First-principles data

Boltzmann equation in the hybrid HSE06 gives the gallium tin oxide Ga4SnO8 (space group No. 12) (temperature: 300) an average κL at 300 K (HSE06, BTE) of 13.09 W m-1 K-1, a phonon thermal conductivity κph at 300 K in the direction of poorest heat conduction, calculated with HSE06 of 8.18 W m-1 K-1, a maximum-to-minimum directional phonon thermal conductivity ratio at 300 K from HSE06 of 2.4, an average frequency-normalised phonon broadening at 300 K at the HSE06 level of 1.4 % and a relative coherence contribution to the lattice thermal conductivity at 300 K (BTE, HSE06) of 2.74 %.